{"formula": "TaNbSiTe4", "sg": "P2_1/c", "xc": "r²SCAN+rVV10", "theoretical density [g/cm3]": 7.47, "energy relative to competing phases [meV/atom]": -1, "energy of cohesion [eV per atom]": 4.79}